Calculated properties

- ZnSnO2 [Pm]: PBE+D3(BJ) density 5.970 g/cm³, mean distance to the nearest neighbour 2.076 Å, lattice constant a 4.794 Å, lattice constant b 3.399 Å, lattice constant c 11.09 Å, β of the conventional cell 93.26 °